| formula | system | method | remark | core-level Co 2p3/2 binding energy (from the Fermi level, calibrated to one measured line) [eV] |
|---|---|---|---|---|
| clean (0001) surface of cobalt | surface Co atom (bonded to 9 Co, and to C and O of the adsorbate; level with the adsorbate-free surface's top heavy atom; one of 3 alike) beside intact adsorbed Mo(CO)6, areal coverage of 1.19 per square nanometer | r²SCAN ΔSCF on r²SCAN+rVV10 geometries | its lab check passed, but had no case like this; its calibration, in a metal, may not carry over; at best metastable, as a reacted form is lower; about the mean of a spin-split line | 778.38 |